## Zr2Si (dizirconium silicide) (I4/mcm, #140), (1 0 3) surface plane
r2SCAN+rVV10 results
surface formation energy: 2.47 J m-2

## NiGa2(3 3 1) surface (Fm-3m, #225), treated as non-magnetic
r²SCAN results
work function Φ: 4.58 eV